First-principles data

Formula & Space group & System & Theory & Remark & Cleaving energy [J/m²] \\
\hline
GaSF & P3m1 & freestanding sheet, 2 layers thick & r2SCAN+D3(BJ) & doubtful & 0.78 \\